Simulation summary

Compound & System & Theory & Remark & Isotropic ¹¹⁵In hyperfine coupling [MHz] & Principal ¹¹⁵In hyperfine value (smallest in size) [MHz] & Principal ¹¹⁵In hyperfine value (middle in size) [MHz] & Principal ¹¹⁵In hyperfine value (largest in size) [MHz] \\
\hline
amorphous form of InGaZnO$_{4}$ & In atom (neighbours O at 2.05, 2.08, 2.09, 2.11 and 2.30 Å; nearest metal Zn at 3.06 Å; 4.64 Å from the defect) at an O vacancy (charge +1; the missing O was bonded to 2 In, 1 Ga and 1 Zn; nearest metals In at 1.8 Å, In at 2.1 Å, Ga at 2.1 Å, Zn at 2.7 Å and In at 3.1 Å) & LAK on r2SCAN geometries & not checked against measurements; a learned potential made the glass; the isotropic part lacks core polarization & 148 & 140 & 141 & 163 \\